{"compound": "double perovskite Ba2CoO6W", "method": "r2SCAN+rVV10", "remark": "doubtful: the cells may be in different spin or electronic states, so their differences needn't come from the stated change", "density of states within about 0.2 eV of the Fermi energy [states/eV per atom]": 0.478}
{"compound": "ZnFeO2 (zinc iron oxide)", "space_group": "P4/mmm, tetragonal", "method": "MACE-MPA-0 (machine-learned potential)", "atomic volume [A^3/atom]": 11}